DFT results

monoclinic ZrO2 [P21/c], C on O's site next to Si on Zr's site, charge +2, on the O site with 3 Zr at 2.05 to 2.16 Å, atom: C with 2 O at 1.43 to 1.47 Å, 1 Si at 1.85 Å and 1 Zr at 2.44 Å, part of the defect by r2SCAN ΔSCF (remark: such values missed their lab check; less sure, as charge may have moved towards the hole) -> C 1s binding energy minus that of interstitial carbon in charge state +4 -6.41 eV, final-state relaxation contribution to the C 1s BE shift (reference: C interstitial at charge +4) -0.92 eV
bare Ir(111), C atom (bonded to H and 2 C; one of 4 alike) of intact adsorbed MgCp2, coverage 0.98 per nm² by PBEsol ΔSCF on r2SCAN+rVV10 geometries (remark: not checked against measurements; partly dissociated, with a bond stretched by over 18%) -> core-level C 1s binding-energy shift (relative to C bonded to H, 2 C and Mg in gaseous MgCp2, after adding the adsorbate-free surface's work function) -0.55 eV
bare Pnma-NiSi(010) (shortest cell edge along b), C atom (in C2H5Ga; bonded to 3 H and C) of reacted GaEt3 (split into C2H5Ga (on Ni) and 2 × C2H5 (on Si)), adsorption density 0.89 nm⁻² by PBEsol ΔSCF on r2SCAN+rVV10 geometries (remark: not checked against measurements; the thin slab distorts; the surface is metastable, as it has a lower form; other products may be lower) -> C 1s XPS chemical shift from C bound to 3 H and one C in gas-phase Ga(C2H5)3, with the work function of the surface before adsorption added -0.64 eV
pristine ruthenium (0001) substrate, C atom (in CH3; bonded to 3 H, and to 3 Ru of the surface) of reacted SiMe3(NHSiMe3) (split into C5H16NSi2 (on Ru) and CH3 (on Ru)), adsorption density 0.99 nm⁻² by RPBE ΔSCF on r2SCAN+rVV10 geometries (remark: not checked against measurements; other products may be lower) -> core-level C 1s binding-energy shift (relative to C bonded to 3 H and Si in gaseous SiMe3(NHSiMe3), after adding the adsorbate-free surface's work function) -0.16 eV
pristine cobalt (0001) substrate, C atom (in CH3; bonded to 3 H, and to 3 Co of the surface; one of 2 alike) of reacted InMe3 (split into CH3In (on Co) and 2 × CH3 (on Co)), adsorption density 1.19 nm⁻² by RPBE ΔSCF on r2SCAN+rVV10 geometries (remark: not checked against measurements; other products may be lower) -> C 1s binding energy shift with respect to C bound to 3 H and one In in gaseous trimethylindium after addition of the adsorbate-free substrate's work function -0.58 eV
bare Rh(111), C atom (in C2H6Si; bonded to 3 H and Si; one of 2 alike) of reacted SiMe3Cl (split into C2H6Si (on Rh), CH3 (on Rh) and Cl (on Rh)), coverage 1.01 per nm² by RPBE ΔSCF on r2SCAN+rVV10 geometries (remark: not checked against measurements; other products may be lower) -> chemical shift of the carbon 1s binding energy relative to C with 3 H and one Si as neighbours in chlorotrimethylsilane vapour, with the surface's pre-adsorption work function added -1.58 eV
a-SiO2 functionalized with OH at 4.1 groups/nm², C atom (in C12H34N4Zr; bonded to 3 H and N; one of 4 alike) of reacted Zr(NEtMe)4 (turned into C12H34N4Zr (with H2 from the slab, on O)), adsorption density 0.69 nm⁻² by PBEsol ΔSCF on r2SCAN+rVV10 geometries (remark: not checked against measurements; one small patch, and a learned potential made the glass; the surface is metastable, as it has a lower form; other products may be lower) -> C 1s binding energy shift relative to C bonded to 3 H and N in gas-phase TEMAZ 0.55 eV
O(2×1)/Mo(110) with threefold-hollow adsorption at θ_O = 0.5, C atom (in C8H24N4Ta; bonded to 3 H and N; one of 8 alike) of reacted Ta(NMe2)5 (split into C8H24N4Ta (on Mo and O) and C2H6N (on Mo)), adsorption density 0.89 nm⁻² by PBEsol ΔSCF on r2SCAN+rVV10 geometries (remark: not checked against measurements; other products may be lower) -> shift in carbon 1s binding energy from that of carbon bonded to 3 H and N in gaseous pentakis(dimethylamino)tantalum, after addition of the adsorbate-free surface's work function -0.33 eV
CoSi2(111) without adsorbates, its outer trilayer consisting of one Co plane between two Si planes, C atom (bonded to 2 H, and to Si and Co of the surface) of intact adsorbed CH2, adsorption density 0.91 nm⁻² by r2SCAN ΔSCF on r2SCAN+rVV10 geometries (remark: not checked against measurements) -> shift in C 1s core ionisation energy (binding energy plus adsorbate-free surface work function) relative to carbon attached to 4 H in CH4 gas -3.15 eV, initial-state component of the C 1s XPS chemical shift with respect to C coordinated by 4 H in gaseous CH4, after addition of the adsorbate-free substrate's work function 1.47 eV, relaxation contribution to the C 1s chemical shift relative to C bonded to 4 H in the free CH4 molecule, after addition of the adsorbate-free substrate's work function -4.62 eV
silicon (100) surface in the 2×1 reconstruction with one chlorine atom bonded to each dimer atom, C atom (in C6H10; bonded to 2 C, and to Cl of the surface) of reacted 3-hexyne (turned into C6H10Cl (with Cl from the slab, on Si)), adsorption density 0.85 nm⁻² by PBEsol ΔSCF on r2SCAN+rVV10 geometries (remark: not checked against measurements; other products may be lower) -> core-level C 1s binding-energy shift (relative to C bonded to 2 C in gaseous hexyne) 0.81 eV
a-Al2O3 functionalized with OH at 7.2 groups/nm², C atom (bonded to 3 H and C) of intact adsorbed acetic acid, adsorption density 0.90 nm⁻² by r2SCAN ΔSCF on r2SCAN+rVV10 geometries (remark: not checked against measurements; one small patch, and a learned potential made the glass; the surface is metastable, as it has a lower form) -> C 1s binding energy shift relative to C bonded to 3 H and C in gas-phase AcOH -0.36 eV, initial-state contribution to the C 1s core-level shift relative to C bonded to 3 H and C in gas-phase AcOH 0.48 eV, relaxation contribution to the C 1s chemical shift, referenced to carbon bonded to 3 H and one C in the free AcOH molecule -0.84 eV
bare NiAl (110) substrate, C atom (bonded to O and Ni; one of 2 alike) of intact adsorbed Ni(CO)4, adsorption density 1.08 nm⁻² by PBEsol ΔSCF on r2SCAN+rVV10 geometries (remark: not checked against measurements; partly dissociated, with a bond stretched by over 18%; at best metastable, as a reacted form is lower) -> XPS chemical shift of C 1s vs. C bonded to O and Ni in the free Ni(CO)4 molecule, corrected by adding the adsorbate-free surface's work function -2.71 eV
SiO2 on (11-20)-oriented SiC (4H polytype), C atom (bonded to 1 F at 1.42 Å and 3 Si at 1.85 to 1.89 Å; bonded to the added F; 0.8 Å into the 4H-SiC from the interface) at a C dangling bond (backed by three Si) with added F (charge 0; 0.2 Å into the 4H-SiC from the interface) in a stack by PBEsol ΔSCF on HSE06 geometries (remark: atoms' shifts narrowly missed their lab check; one small model of the interface) -> ΔE_B(C 1s) relative to the same atom in the defect-free system 1.77 eV, C 1s core-level shift in the initial-state approximation, with respect to the same atom in the absence of the defect 1.81 eV, screening part of the defect-induced C 1s core-level shift (same atom, with vs. without the defect) -0.04 eV
bare RuAl(110), C atom (in C2H6Si; bonded to 3 H and Si; one of 2 alike) of reacted SiMe2Cl2 (split into C2H6Si (on Ru) and 2 × Cl (on Al and Ru)), coverage 1.00 per nm² by PBEsol ΔSCF on r2SCAN+rVV10 geometries (remark: not checked against measurements; other products may be lower) -> core-level C 1s binding-energy shift (relative to C bonded to 3 H and Si in gaseous SiMe2Cl2, after adding the adsorbate-free surface's work function) -2.26 eV
diamond-cubic germanium [No. 227], C–F complex (C_Ge–F_i), at the measured lattice, charge -1, atom: C with 4 Ge at 2.08 to 2.13 Å and 1 F at 2.67 Å, part of the defect by PBEsol ΔSCF on r2SCAN geometries (remark: such values missed their lab check; one k-point can split like atoms by about 0.3 eV; less sure, as charge may have moved towards the hole) -> C 1s core-level binding energy shift relative to substitutional C on the Ge site in charge state 0 -0.38 eV
clean (100) facet of the cubic polymorph of TaN (distorted structure), C atom (in C4F2; bonded to 2 C, and to Ta of the surface) of reacted hexafluorobutadiene (split into C4F2 (on N and Ta) and 4 × F (on Ta)), adsorption density 0.65 nm⁻² by r2SCAN ΔSCF on r2SCAN+rVV10 geometries (remark: not checked against measurements; the thin slab distorts; the surface is metastable, as it has a lower form; the slab is probably too thin, so it may be 0.4 eV off; other products may be lower) -> core-level C 1s binding-energy shift (relative to C bonded to 2 C and F in gaseous C4F6, after adding the adsorbate-free surface's work function) -7.74 eV, initial-state part of the C 1s shift (relative to C bonded to 2 C and F in gaseous C4F6, after adding the adsorbate-free surface's work function) -4.33 eV, final-state (screening) part of the C 1s shift (relative to C bonded to 2 C and F in gaseous C4F6, after adding the adsorbate-free surface's work function) -3.41 eV
pristine tungsten (110) substrate, C atom (in C2H6Al; bonded to 3 H and Al, and to W of the surface) of the adsorbed product of the step AlMe3 → AlMe2* + Me*, adsorption density 0.88 nm⁻² by r2SCAN ΔSCF on r2SCAN+rVV10 geometries (remark: not checked against measurements; the product may have lower forms) -> C 1s binding energy plus the adsorbate-free surface's work function, minus the 1s binding energy of C bonded to 3 H and Al in gaseous AlMe3 -1.11 eV, initial-state part of the C 1s shift (relative to C bonded to 3 H and Al in gaseous AlMe3, after adding the adsorbate-free surface's work function) 2.01 eV, final-state (screening) part of the C 1s shift (relative to C bonded to 3 H and Al in gaseous AlMe3, after adding the adsorbate-free surface's work function) -3.12 eV
pristine copper (111) substrate, C atom (bonded to O and 2 C) of intact adsorbed acetone, adsorption density 1.14 nm⁻² by PBEsol ΔSCF on r2SCAN+rVV10 geometries (remark: not checked against measurements) -> core-level C 1s binding-energy shift (relative to C bonded to O and 2 C in gaseous acetone, after adding the adsorbate-free surface's work function) -2.71 eV
4H-carborundum, C–N complex (C_i–N_i), 4H polytype, charge -1, on the C site with 4 Si at 1.89 Å, atom: C with 2 C at 1.52 to 1.56 Å and 2 Si at 1.72 to 1.97 Å, part of the defect by PBEsol ΔSCF on r2SCAN geometries (remark: such values missed their lab check) -> C 1s core-level binding energy shift relative to the average over C sites in the perfect crystal -0.94 eV
bare AlN (10-10) substrate, C atom (bonded to 2 O and C, and to N of the surface) of intact adsorbed acetic acid, adsorption density 1.08 nm⁻² by PBEsol ΔSCF on r2SCAN+rVV10 geometries (remark: not checked against measurements; at best metastable, as a reacted form is lower) -> C 1s binding energy shift relative to C bonded to 2 O and C in gas-phase AcOH -2.50 eV
pristine monoclinic HfO2(-111), C atom (bonded to 3 H and C; one of 2 alike) of intact adsorbed ZnEt2, adsorption density 0.76 nm⁻² by r2SCAN ΔSCF on r2SCAN+rVV10 geometries (remark: not checked against measurements) -> core-level C 1s binding-energy shift (relative to C bonded to 3 H and C in gaseous ZnEt2) -0.58 eV, initial-state part of the C 1s shift (relative to C bonded to 3 H and C in gaseous ZnEt2) 0.79 eV, final-state (screening) part of the C 1s shift (relative to C bonded to 3 H and C in gaseous ZnEt2) -1.37 eV
bare TiN (100) substrate, C atom (in C8H10O2Ru; bonded to O and Ru; C-O 1.19 Å, C-Ru 1.80 Å) of the adsorbed product of the step Ru(dmbd)(CO)3 → Ru(dmbd)(CO)2* + CO* (dmbd = 2,3-dimethylbutadiene), adsorption density 0.86 nm⁻² by r2SCAN ΔSCF on r2SCAN+rVV10 geometries (remark: not checked against measurements; the product may have lower forms) -> C 1s core-level shift (CLS), vacuum-referenced by adding the adsorbate-free surface's work function, from the C with bonded neighbors O and Ru in gaseous Ru(dmbd)(CO)3 -3.92 eV, initial-state part of the C 1s shift (relative to C bonded to O and Ru in gaseous Ru(dmbd)(CO)3, after adding the adsorbate-free surface's work function) -1.26 eV, final-state (screening) part of the C 1s shift (relative to C bonded to O and Ru in gaseous Ru(dmbd)(CO)3, after adding the adsorbate-free surface's work function) -2.66 eV
β-Si3N4(0001) with 6.0 NH2 and 6.0 NH per nm², C atom (in C8H10O2Ru; bonded to 3 C and Ru; one of 2 alike) of the adsorbed product of the step Ru(dmbd)(CO)3 → Ru(dmbd)(CO)2* + CO (dmbd = 2,3-dimethylbutadiene), coverage 0.67 per nm² by PBEsol ΔSCF on r2SCAN+rVV10 geometries (remark: not checked against measurements; the product may have lower forms) -> core-level C 1s binding-energy shift (relative to C bonded to 3 C and Ru in gaseous Ru(dmbd)(CO)3) -2.05 eV
a-InGaZnO4 functionalized with OH at 6.9 groups/nm², C atom (bonded to 3 H and C; one of 3 alike) of intact adsorbed GaEt3, adsorption density 0.86 nm⁻² by r2SCAN ΔSCF on r2SCAN+rVV10 geometries (remark: not checked against measurements; one small patch, and a learned potential made the glass; the surface is metastable, as it has a lower form) -> C 1s binding energy shift relative to C bonded to 3 H and C in gas-phase GaEt3 -1.10 eV, initial-state part of the C 1s shift (relative to C bonded to 3 H and C in gaseous GaEt3) -0.08 eV, final-state (screening) part of the C 1s shift (relative to C bonded to 3 H and C in gaseous GaEt3) -1.02 eV